[r2SCAN] 4H-SiC (space group P63mc), vanadium (V, which isn't a vacancy) on Si's site, 4H polytype, charge +1, on the Si site with 4 C at 1.89 to 1.90 Å (remark: such values missed their lab check): average initial-state C 1s core-level shift (CLS, binding-energy scale) from pristine bulk for 3 atoms in the shell 1.9 Å from the defect center, lower in value of the shell's 2 environments = 0.72 eV, initial-state C 1s core-level shift (CLS, binding-energy scale) from pristine bulk for one atom in the shell 1.9 Å from the defect center, higher in value of the shell's 2 site classes = 0.78 eV